At the HSE06 level, CdZn3SnO6 in R3m, #160 shows a calculated widest gap near the Fermi level of 1.340 eV and a calculated gap between filled and empty levels of 1.340 eV. According to HSE06, Al8P7As in Amm2 has a calculated widest gap near the Fermi level of 2.132 eV and a calculated gap between filled and empty levels of 2.132 eV.